DFT results

compound; symmetry; case; method; result
BaTiS4; C2/c; Nb substituting for Ti, 1 in 8; r2SCAN0; "calculated widest gap in the density of states around EF 2.306 eV; calculated energy separation between the highest filled and lowest empty states 2.306 eV; total spin magnetic moment of the cell 1 Bohr magnetons; maximum atom-resolved spin moment 0.601 Bohr magnetons"
LaPbSbO6; P312; neutral Cu interstitial, 27-atom cell; AM05; "calculated widest gap in the density of states around EF 1.050 eV; calculated energy separation between the highest filled and lowest empty states 0.000 eV"
Ba2ScAuO6; Fm-3m; S substituting for O, 1 in 24; HISS; "calculated widest gap in the density of states around EF 2.875 eV; calculated energy separation between the highest filled and lowest empty states 2.875 eV"
Pt2SSe; P-4m2; neutral vacant Se site, 32-atom cell; TASK; "calculated widest gap in the density of states around EF 0.629 eV; calculated energy separation between the highest filled and lowest empty states 0.629 eV"